{"formula": "orthorhombic MnPd6In5 intermetallic", "sg": "Cmmm, #65", "xc": "DFT (r2SCAN)", "states at the Fermi level per eV per atom of its element (Mn 3d)": 0.23, "states at the Fermi level per eV per atom of its element (Pd 4d)": 0.20, "states at the Fermi level per eV per atom of its element (In 5s)": 0.073, "states at the Fermi level per eV per atom of its element (In 5p)": 0.32}
{"formula": "hexagonal Ca2IrIn3 intermetallic", "sg": "P63/mmc, #194", "xc": "DFT (r2SCAN)", "states at the Fermi level per eV per atom of its element (Ca 3d)": 0.30, "states at the Fermi level per eV per atom of its element (Ir 5d)": 0.58, "states at the Fermi level per eV per atom of its element (In 5s)": 0.034, "states at the Fermi level per eV per atom of its element (In 5p)": 0.42}
{"formula": "La4ZnAl2", "sg": "R-3m", "xc": "DFT (r2SCAN)", "states at the Fermi level per eV per atom of its element (La 5d)": 1.16, "states at the Fermi level per eV per atom of its element (La 4f)": 0.083, "states at the Fermi level per eV per atom of its element (Zn 3d)": 0.011, "states at the Fermi level per eV per atom of its element (Al 3p)": 0.57}
{"formula": "tetragonal Mn2Au intermetallic", "sg": "I4/mmm, #139", "xc": "DFT (r2SCAN)", "states at the Fermi level per eV per atom of its element (Mn 3d)": 0.17, "states at the Fermi level per eV per atom of its element (Au 5d)": 0.028}
{"formula": "monoclinic copper gold chloride (Cu2AuCl6)", "sg": "C2/c, #15", "xc": "r2SCAN+U+rVV10", "states at the Fermi level per eV per atom of its element (Cu 3d)": 1.45, "states at the Fermi level per eV per atom of its element (Au 5d)": 0.12, "states at the Fermi level per eV per atom of its element (Cl 3p)": 0.36}
{"formula": "orthorhombic strontium calcium gallium germanide (Sr2CaGa2Ge2)", "sg": "Immm, #71", "xc": "DFT (r2SCAN)", "states at the Fermi level per eV per atom of its element (Sr 4d)": 0.32, "states at the Fermi level per eV per atom of its element (Ca 3d)": 0.37, "states at the Fermi level per eV per atom of its element (Ga 4s)": 0.048, "states at the Fermi level per eV per atom of its element (Ga 4p)": 0.20, "states at the Fermi level per eV per atom of its element (Ge 4s)": 0.003, "states at the Fermi level per eV per atom of its element (Ge 4p)": 0.13}
{"formula": "tetragonal Sc6Zr2Ti intermetallic", "sg": "P42/mnm, #136", "xc": "DFT (r2SCAN)", "states at the Fermi level per eV per atom of its element (Sc 3d)": 0.98, "states at the Fermi level per eV per atom of its element (Zr 4d)": 0.81, "states at the Fermi level per eV per atom of its element (Ti 3d)": 0.72}
{"formula": "TaCrP", "sg": "P-62m", "xc": "DFT (r2SCAN)", "states at the Fermi level per eV per atom of its element (Ta 5d)": 0.45, "states at the Fermi level per eV per atom of its element (Cr 3d)": 0.83, "states at the Fermi level per eV per atom of its element (P 3p)": 0.071}